formula & space group & method & result \\
\hline
Na$_{2}$NpTe$_{3}$ & C2/m, No. 12 & r²SCAN+rVV10 & 6d orbital population per Np atom (occupied states) 2.3; 5f orbital population per Np atom (occupied states) 4.0; VBM-referenced center of mass of the occupied Np 5f partial DOS -0.77 eV; 5s orbital population per Te atom (occupied states) 1.7; VBM-referenced center of mass of the occupied Te 5s partial DOS -9.74 eV; 5p orbital population per Te atom (occupied states) 4.7 \\
Ti$_{6}$ON$_{2}$ & P$\bar{3}$1m, No. 162 & r2SCAN meta-GGA & ΔE$_{f}$ -1.62 eV/atom \\
Sr$_{2}$ScGaTe$_{5}$ & Cmc2$_{1}$, No. 36 & r²SCAN+rVV10 & electron DOS effective mass 0.75 m_e; effective density of states in the conduction band at 300 K 1.6e+19 cm^-3; energy separation between the two lowest conduction bands 0.23 eV; m$_{h}$* 0.95 m_e; hole density-of-states effective mass 1.6 m_e; effective density of states in the valence band at 300 K 5.3e+19 cm^-3 \\
VCoIr$_{2}$ & P4/mmm, No. 123 & r2SCAN meta-GGA & Co-site μ$_{spin}$ magnitude (incl. SOC) 1.38 μ_B \\
V4CrGa4 & I4/mmm & r2SCAN meta-GGA & mean atomic volume 14.0 Å³ per atom \\
ordered Ba$_{0.75}$Sr$_{0.25}$S & P4/mmm, No. 123 & r²SCAN+rVV10 & B/G ratio 1.71; v$_{l}$ 4.54 km/s; sound velocity v$_{T}$ (shear mode) 2.60 km/s; mean sound speed 2.89 km/s; θ$_{D}$ 273 K; κ$_{ph}$,min 0.54 W/m-K \\
Mg$_{14}$ZnSi & P$\bar{6}$m2, No. 187 & r2SCAN meta-GGA & CIE 1976 lightness 95; CIELAB a* 0.00; b* 0.00; C* (CIELAB color) 0.00 \\
AgZn & I4$_{1}$/amd, No. 141 & r2SCAN meta-GGA & imaginary dielectric function ε$_{2}$ (interband only) at 3 eV 9.6; imaginary dielectric function ε$_{2}$ (interband only) at 5 eV 2.8 \\